DFT results

With PBEsol, we obtain for Ag2 Cu5 Ni1 (space group #160) a formation energy per atom of 0.12 eV/atom.
With r²SCAN+D3(BJ)-ATM, we obtain for Ti2VSe6 (space group C2/m) a formation energy per atom of -1.13 eV/atom.
With MS1, we obtain for Al8 Hf1 Mn4 Sc1 (space group #123) (remark: doubtful: it includes the strain energy of another functional's geometry) a formation energy per atom of -0.30 eV/atom.
With vdW-DF2, we obtain for P1 S4 Sc4 (space group #87) (remark: doubtful: it includes the strain energy of another functional's geometry) a formation energy per atom of -1.93 eV/atom.